{"formula": "triclinic AgGeSiP3", "sg": "P1", "xc": "optB86b-vdW", "density of states within about 0.4 eV of the Fermi energy [states/eV per atom]": 0.139}
{"formula": "trigonal Ga2Pt3Mn", "sg": "P-3m1", "xc": "HSE12", "remark": "not the ground state", "magnetic moment [μB per atom]": 0.75}
{"formula": "KNbO3", "sg": "P4mm", "xc": "TASK", "computed band gap [eV]": 2.43}
{"formula": "cubic ZrSrF6", "sg": "Fm-3m", "xc": "DFT-PBEsol", "remark": "doubtful", "electron effective mass [m_0]": 3.11}